Computed values

Calculations on the (010) facet of monoclinic Nb1 O5 V1 (space group Cm, No. 8) (d_slab = 7.4 Å) with PBE0+D3(BJ)-ATM yield a VBM depth below vacuum of 8.49 eV. With PBE+D3(BJ), we obtain for a sheet of Sb4SeTe5 (space group C2/m) (1 layer) an E_vac − E_CBM of 4.23 eV. With r²SCAN+rVV10, we obtain for I substituting for Se (site 3 of 3) in Ti2Se3Te (space group P3m1) (1 in 12) (remark: doubtful: it includes the strain energy of another functional's geometry) a ΔE_sub of 0.08 eV. Calculations on a neutral C interstitial defect (C_i) in tetragonal La1 Pt2 Si2 (space group I4/mmm, No. 139) (25 atoms per supercell, pure elements as reference) with optB86b-vdW (remark: doubtful: it includes the strain energy of another functional's geometry) yield an E_f of 0.63 eV. Calculations on F substituting for O in MgO (space group I4/mmm) (under -1.2% of biaxial strain in the (001) plane, 1 in 16) with SevenNet-l3i5 (machine-learned potential) yield a ΔE_sub of 1.82 eV. Calculations on a neutral vacancy on the Hf sublattice (V_Hf) (next to 6 N) in trigonal C1 Hf3 N2 (space group P-3m1, No. 164) (24 atoms per supercell, pure elements as reference) with vdW-DF-cx (remark: doubtful: it includes the strain energy of another functional's geometry) yield an E_f of 3.36 eV. With PBEsol, we obtain for hexagonal Cd1 Ni1 Ti1 (space group P-62m, No. 189) a density of states within about 0.4 eV of the Fermi energy of 0.944 states/eV per atom. Calculations on hexagonal Fe6 Ge5 Si1 Zr1 (space group P-6m2, No. 187) with MACE-MPA-0 (machine-learned potential) yield a polycrystalline shear modulus in the Voigt-Reuss-Hill approximation of 89.02 GPa, a Young's modulus E in the Hill approximation of 222.7 GPa, a highest Gamma-point phonon wavenumber of the calculated cell of 360.1 cm^-1, a ΔH_mix relative to ZrFe6Ge6 (P6/mmm) and ZrFe6Si6 (P6/mmm) of -12.40 meV/atom, a Voigt-Reuss-Hill Poisson ratio ν_VRH of 0.251 and a longitudinal sound speed in the polycrystalline material of 5.898 km s⁻¹. Calculations on the (100) facet of orthorhombic Hg1 Se1 Te2 Zn2 (space group Imm2, No. 44) (d_slab = 6.4 Å) with HSE06@PBE yield a computed minimum direct energy gap of 2.033 eV. With LDA, we obtain for Zn incorporated on the Ga sublattice (Zn_Ga) (site 3 of 3) in rhombohedral Al4 Ga3 P7 (space group R3m, No. 160) (1 of 9 replaced) (remark: doubtful: it includes the strain energy of another functional's geometry) a ΔE_sub of 1.25 eV. With PBE, we obtain for the (010) facet of monoclinic Al5 In1 N6 (space group C2/m, No. 12) (d_slab = 13.3 Å) a VBM depth below vacuum of 4.49 eV. Calculations on the (0001) surface of K3P (space group P63/mmc) (5.1 Å film) with PBE+D3 (remark: doubtful: it includes the strain energy of another functional's geometry) yield a surface energy γ of 0.31 J/m2.